When Sb at the Si position (Sb_{Si}) (9-fold site) in Ta5Si3 [Fmmm, No. 69] (1 in 12) is calculated with PET-MAD-S 1.6 (machine-learned potential), the substitution energy is 2.90 eV. When Au substituting for Zn in chalcopyrite ZnSnP2 [I-42d] (1 in 8) is calculated with PET-OMat-S (machine-learned potential), the substitution energy is 1.08 eV. We ran r²SCAN on In at the Sn position (In_{Sn}) (site 1 of 2) in Sn2CdBeP4 [I-4, No. 82] (1 in 8) and found that its substitution energy is 0.27 eV. When Pb at the Bi position (Pb_{Bi}) (site 7 of 8) in ordered Bi2S1.5Se1.5 [Pm, No. 6] (1 in 16) is calculated with PET-OMat-S (machine-learned potential) (remark: doubtful: it includes the strain energy of another functional's geometry), the substitution energy is -0.05 eV. We ran GGA-PBEsol on In substituting for Si (site 4 of 8) in GeSi15 [Amm2] (1 in 30) (remark: doubtful) and found that its substitution energy is 1.28 eV. We ran GGA-PBEsol on Bi at the Te position (Bi_{Te}) in a sheet of MoTe2 (1 in 24) and found that its substitution energy is 1.45 eV. When Nb at the Hf position (Nb_{Hf}) in HfSiC2 [R3m, No. 160] (under +2.25% of biaxial strain in the (0001) plane (on the ordered crystal's own axes), 1 in 7) is calculated with LDA (remark: doubtful: it includes the strain energy of another functional's geometry), the substitution energy is 0.84 eV. When N at the C position (N_{C}) in Sc2Sr2CAs2 [P-6m2, No. 187] (1 in 4) is calculated with LDA (remark: doubtful: it includes the strain energy of another functional's geometry), the substitution energy is -3.75 eV. When Bi at the Se position (Bi_{Se}) (next to 3 Ta) in MoTaSe4 [P-6m2, No. 187] (1 in 16) is calculated with optB86b-vdW (remark: doubtful: it includes the strain energy of another functional's geometry), the substitution energy is 1.81 eV. When Sc at the W position (Sc_{W}) in MoWS2Se2 [P-6m2, No. 187] (1 in 4) is calculated with LDA (remark: doubtful: it includes the strain energy of another functional's geometry), the substitution energy is -0.06 eV. We ran GGA-PBEsol on Cl at the S position (Cl_{S}) (site 2 of 3) in wittichenite (BiCu3S3) (1 in 12) (remark: doubtful: it includes the strain energy of another functional's geometry) and found that its substitution energy is 0.27 eV. We ran PET-OMat-S (machine-learned potential) on Ga at the Cd position (Ga_{Cd}) in ordered Cd0.5Hg0.5Te [P-4m2, No. 115] (1 in 8) and found that its substitution energy is 0.34 eV. When Cu substituting for Mg in MgZn3O4 [P3m1] (1 in 4) is calculated with LAK (remark: doubtful: it includes the strain energy of another functional's geometry), the substitution energy is 4.67 eV. We ran SevenNet-l3i5 (machine-learned potential) on F at the O position (F_{O}) (next to 3 Mg and 2 Zn) in ordered Mg0.5Zn0.5O [P-6m2, No. 187] (1 in 16) and found that its substitution energy is 0.14 eV. We ran r²SCAN on P at the C position (P_{C}) in ZrHfCN [R3m, No. 160] (1 in 7) and found that its substitution energy is 1.38 eV. We ran PBE+D3(BJ) on In substituting for Cd (site 2 of 2) in MgCd2Zn3O6 [Cm] (1 in 6) (remark: doubtful: it includes the strain energy of another functional's geometry) and found that its substitution energy is -0.82 eV. We ran SevenNet-0 (machine-learned potential) on Sr at the K position (Sr_{K}) in ordered Rb0.5K0.5Cl [P4/mmm, No. 123] (1 in 8) and found that its substitution energy is -1.56 eV. We ran GGA-PBEsol on Al at the Ge position (Al_{Ge}) (site 2 of 2) in a sheet of GeAsSe (1 in 8) and found that its substitution energy is 0.09 eV. When C at the N position (C_{N}) in Zr2N [P4_2/mnm, No. 136] (1 in 8) is calculated with MACE-MPA-0 (machine-learned potential), the substitution energy is 1.86 eV. When P at the Se position (P_{Se}) in MoWSeTe3 [P3m1, No. 156] (1 in 4) is calculated with GGA-PBEsol (remark: doubtful: it includes the strain energy of another functional's geometry), the substitution energy is 1.02 eV. We ran MACE-MPA-0+D3(BJ) (machine-learned potential) on W at the Nb position (W_{Nb}) (site 1 of 3) in ordered NbAs0.75P0.25 [C2, No. 5] (1 in 16) and found that its substitution energy is 1.45 eV. We ran GGA-PBE on Cl at the C position (Cl_{C}) in VTaC [P3m1, No. 156] (1 in 9) and found that its substitution energy is 3.20 eV. When Zn substituting for Ga in In2GaAlSb4 [Pmm2] (1 in 4) is calculated with rSCAN (remark: doubtful: it includes the strain energy of another functional's geometry), the substitution energy is 0.37 eV. We ran GGA-PBE on P substituting for Si in diamond cubic Si [Fd-3m] (1 in 54) (remark: doubtful) and found that its substitution energy is 0.23 eV.